formula & symmetry & system & functional & remark & result & expt. \\
\hline
Ta-Ni compound TaNi5 & C2/m & - & DFT-PBEsol & - & elastic Debye temperature 428.0 K & - \\
ordered GaP0.6Sb0.4 & R3m & - & HISS & - & volume 23 Å³ per atom & - \\
ordered InTe0.5Se0.25S0.25 & R3m & - & PET-MAD-S 1.6+D3(BJ) (machine-learned potential) & - & bulk modulus 28 GPa & - \\
InVO2 (indium vanadium oxide) & R-3m & - & PET-OMat-S (machine-learned potential) & - & bulk modulus 116 GPa & - \\
Sr-Ca-Pt-Ga compound SrCaPt2Ga & Imm2 & under biaxial strain of -1.5% in the (010) plane & DFT-r2SCAN & - & density of states within about 0.2 eV of the Fermi level 0.353 states/eV per atom; energy relative to the unstrained cell 4.878 meV/atom; mean in-plane stress, positive in tension -2.297 GPa & - \\
Al3P2As & P3m1 & - & GFN1-xTB (tight binding) & - & shear modulus (Hill average) 34.44 GPa; Young's modulus (Hill average) 88.65 GPa; elastic constant C11 123.4 GPa; elastic constant C12 46.53 GPa; elastic constant C13 38.42 GPa; elastic constant C33 131.4 GPa & - \\
Sr3NiO4 (strontium nickel oxide) & R-3c & - & r2SCAN+rVV10 & - & largest spin moment on one atom 1.371 μB & - \\
V-Ni compound V2Ni & Fmmm & - & DFT-PBEsol & - & density of states within about 0.2 eV of the Fermi level 0.987 states/eV per atom; mean Fermi velocity 3.399 10⁵ m/s & - \\
ScMgNO & P4/mmm & - & PBEsol on HSE06 bands+SOC & doubtful & electron mobility at 300 K (mean over directions) 477.8 cm²/(V s); electron mobility at 300 K (in the basal plane) 692.9 cm²/(V s); electron mobility at 300 K (along c) 47.60 cm²/(V s); electron mobility at 300 K (along the stress) 47.60 cm²/(V s); electron mobility at 300 K (across the stress, on average) 692.9 cm²/(V s); hole mobility at 300 K (mean over directions) 302.9 cm²/(V s) & - \\
delafossite silver aluminate & R-3m & under biaxial strain of -1.6% in the (0001) plane & PET-MAD-S 1.6+D3(BJ) (machine-learned potential) & - & energy relative to the unstrained cell 7.193 meV/atom; mean in-plane stress, positive in tension -6.926 GPa & - \\
InAuSn & I4/mmm & - & DFT-PBEsol & without LO-TO splitting & highest zone-center phonon 159 cm⁻¹ & - \\
Zn4RbP2As & P4/mmm & - & DFT-HSE06 & - & density 4.602 g/cm³; mean distance to the nearest neighbour 2.602 Å; lattice constant a 4.110 Å; lattice constant c 10.33 Å; mean distance from the Zn site to its 4 nearest neighbours 2.532 Å & - \\
ordered Hf0.5Zr0.5O2 & Pc & under biaxial strain of +0.5% in the (001) plane & DFT-PBEsol & - & energy relative to the unstrained cell 0.732 meV/atom; mean in-plane stress, positive in tension 2.105 GPa & - \\
Ga6P3SbAs2 & Cm & - & PBEsol+D3(BJ) & - & volume 22 Å³ per atom & - \\
HgLi2SiSe2Te2 & Fmm2 & - & PET-MAD-S 1.6 (machine-learned potential) & - & lowest optical phonon at the zone centre (negative if imaginary) 28.11 cm⁻¹ & - \\
Ba-Cd-In compound BaCdIn3 & I4mm & - & HSEsol & - & volume 28 Å³ per atom & - \\
Zr-Au-Cd compound ZrAuCd2 & P4/mmm & lattice parameters set to ZrAuIn2 values & PET-OMat-S (machine-learned potential) & without LO-TO splitting & highest zone-center phonon 182 cm⁻¹ & - \\
Hg5S2Te3 & R3m & - & PET-OMat-S (machine-learned potential) & - & lowest optical phonon at the zone centre (negative if imaginary) 13.73 cm⁻¹ & - \\
ordered Hg0.2Cd0.8S0.2Se0.8 & R3m & - & DFT-r2SCAN & - & formation energy -0.7 eV per atom & - \\
Ga3BP4 & P-4m2 & +2.25% biaxial strain in the (001) plane, other dimensions held & DFT-HSE06 & without LO-TO splitting & highest zone-center phonon 637 cm⁻¹ & - \\
fluorite-type strontium chloride & Fm-3m & -0.8% uniaxial strain parallel to [110] & HISS+SOC & - & calculated smallest direct gap 7.438 eV & unstrained SrCl2 (Fm-3m): band gap 7.5 eV \\
BaZnO2 (barium zincate) & P3_121 & -3.6% strain along [0001], no Poisson relaxation & DFT-r2SCAN & - & static dielectric constant 12 & - \\
Pt-Zn-Cu compound PtZn2Cu & Cmmm & - & PET-OMat-S (machine-learned potential) & - & formation energy -0.3 eV per atom & - \\
BaB2ZrS3O3 & P1 & - & MACE-MPA-0 (machine-learned potential) & - & lowest optical phonon at the zone centre (negative if imaginary) 81.28 cm⁻¹ & - \\